ZB indium(III) phosphide, substitutional Os on the In site, q = +1
functional: r2SCAN meta-GGA
average Bader charge of 4 P atoms 2.3 Å from the defect center: -0.55 e
average Bader charge of 11 In atoms 4.1 Å from the defect center: 0.81 e